| formula | space group | system | observed | functional | remark | result |
|---|---|---|---|---|---|---|
| GaAl3N2Bi2 | Cmm2 | - | - | PBEsol | without LO-TO splitting | top optical phonon 754 cm⁻¹ |
| Ti2Zr2BiSb | Cmcm | - | - | HSEsol | - | density of states within about 0.4 eV of the Fermi level 0.638 states/eV per atom |
| chalcopyrite CdSiP2 | - | - | a = 5.678, c = 10.423 Å (tetragonal), density = 4 g/cm³ (chalcopyrite) | r2SCAN | - | lattice constant a 5.694 Å; lattice constant c 10.48 Å; density 3.956 g/cm³; mean distance to the nearest neighbour 2.334 Å; shortest distance from P to its first shell of neighbours 2.256 Å; longest distance from P to its first shell of neighbours 2.567 Å |
| tetragonal SnCu2MgSe4 | P-42m | - | - | PBEsol | - | elastic constant C33 77.24 GPa; elastic constant C44 27.22 GPa; Poisson's ratio (Hill average) 0.350; longitudinal speed of sound in a polycrystal 4.125 km/s; transverse speed of sound in a polycrystal 1.983 km/s; elastic Debye temperature 231.4 K |
| Cs3BS2O | Pm | - | - | r2SCAN | doubtful: the cell and its end members may not have kept one structure | energy of mixing from Cs3BO3 and Cs3BS3 in the P63/m structure -0.282 meV/atom |
| rhombohedral FeV3Nb2 | R-3m | biaxial ε∥ = +3%, (0001) plane | - | PBEsol | without LO-TO splitting | top optical phonon 392 cm⁻¹ |
| hexagonal Sn2Al3RuZr3 | P-62m | - | - | MACE-MPA-0 (machine-learned potential) | - | elastic constant C44 66.76 GPa; Poisson's ratio (Hill average) 0.323; longitudinal speed of sound in a polycrystal 4.784 km/s; transverse speed of sound in a polycrystal 2.449 km/s; elastic Debye temperature 302.8 K |
| rhombohedral AlCl3 | R-3 | external pressure of 1.5 GPa | - | HSE06+D3 | without LO-TO splitting | top optical phonon 458 cm⁻¹ |